DFT results

Calculations on SnSb2Se2Te2 [R-3m] (-1.6% biaxial strain in the (0001) plane) with PBEsol yield a density of states N(E) averaged over approximately E$_F$ ± 0.2 eV of 0.240 states/eV per atom, an E$_{strain}$ of 2.210 meV per atom and a mean in-plane normal stress in the tension-positive convention of -0.752 GPa.
With vdW-DF-cx, we obtain for InBN$_2$ [P-6m2] (with the lattice vectors of GaBN$_2$) a density of states N(E) averaged over approximately E$_F$ ± 0.2 eV of 0.271 states/eV per atom and a mean Fermi speed of 2.996 10⁵ m/s.
With GFN1-xTB (tight binding), we obtain for a two-dimensional (2D) nanosheet of Ti$_2$SSe$_3$ (uniaxially strained in-plane by +0.75%, normal to a shortest lattice vector) a density of states N(E) averaged over approximately E$_F$ ± 0.2 eV of 0.407 states/eV per atom, an E$_{strain}$ of 0.181 meV per atom and an in-plane uniaxial stress (+ tensile, − compressive) of 0.271 N/m.
Calculations on Al$_4$RhPt [P4/mmm] (uniaxial strain ε = +4.5% along [100]) with PBEsol yield a density of states N(E) averaged over approximately E$_F$ ± 0.2 eV of 0.414 states/eV per atom and a stress along the uniaxial loading direction (positive for tension) of 9.200 GPa.
With LDA, we obtain for PtHfSi$_2$ [Pmc2$_1$] (-3.6% equibiaxial strain in (010), other strain components zero) (remark: doubtful: it relaxed to a cell whose proportions differ from the given one's by over 8%) a density of states N(E) averaged over approximately E$_F$ ± 0.2 eV of 0.430 states/eV per atom, an E$_{strain}$ of 45.65 meV per atom and a mean in-plane normal stress in the tension-positive convention of -14.30 GPa.
With PBE, we obtain for nickeline (NiAs) [P63/mmc] a density of states N(E) averaged over approximately E$_F$ ± 0.2 eV of 0.591 states/eV per atom and a mean Fermi speed of 5.566 10⁵ m/s.
Calculations on CsCl-type ZrOs with PBEsol yield a density of states N(E) averaged over approximately E$_F$ ± 0.2 eV of 0.205 states/eV per atom and a mean Fermi speed of 9.386 10⁵ m/s.
With LAK, we obtain for LuHf [P-6m2] (with the lattice vectors of HfZr) a density of states N(E) averaged over approximately E$_F$ ± 0.2 eV of 1.058 states/eV per atom and a mean Fermi speed of 3.156 10⁵ m/s.
With r²SCAN, we obtain for Ti$_2$CSi [Pmmn] (with the lattice vectors of Zr$_2$CSi) a density of states N(E) averaged over approximately E$_F$ ± 0.2 eV of 0.457 states/eV per atom.
Calculations on AgMo$_5$ [P2/m] (uniaxial strain ε = -1% along [001]) with PBE yield a density of states N(E) averaged over approximately E$_F$ ± 0.2 eV of 0.635 states/eV per atom, an E$_{strain}$ of 0.830 meV per atom and a stress along the uniaxial loading direction (positive for tension) of -1.591 GPa.
Calculations on ZrS [P4/nmm] (+2% biaxial strain in the (100) plane, other dimensions held) with LDA (VWN) yield a density of states N(E) averaged over approximately E$_F$ ± 0.2 eV of 0.669 states/eV per atom and a mean Fermi speed of 4.973 10⁵ m/s.
With PBEsol, we obtain for Al$_5$NbTi$_2$ [Pmm2] (-3% equibiaxial strain in (100), other strain components zero) a density of states N(E) averaged over approximately E$_F$ ± 0.2 eV of 0.466 states/eV per atom.
With PBE, we obtain for VInTl$_2$F$_6$ [Fm-3m] a density of states N(E) averaged over approximately E$_F$ ± 0.2 eV of 0.749 states/eV per atom, a spin polarization around the Fermi energy of 100 % and a max. atomic spin moment m$_s$ of 1.819 Bohr magnetons.
With LDA, we obtain for TaGa [Cmmm] (uniaxial strain ε = +1.5% along [010]) a density of states N(E) averaged over approximately E$_F$ ± 0.2 eV of 0.399 states/eV per atom, a mean Fermi speed of 5.707 10⁵ m/s, an E$_{strain}$ of 1.796 meV per atom and a stress along the uniaxial loading direction (positive for tension) of 2.541 GPa.
With LDA (VWN), we obtain for a two-dimensional (2D) nanosheet of SnTiSSe$_3$ a density of states N(E) averaged over approximately E$_F$ ± 0.2 eV of 0.226 states/eV per atom.
Calculations on Ga$_4$Ca [I4/mmm] (with the lattice vectors of NaGa$_4$) with LDA (VWN) yield a density of states N(E) averaged over approximately E$_F$ ± 0.2 eV of 0.330 states/eV per atom.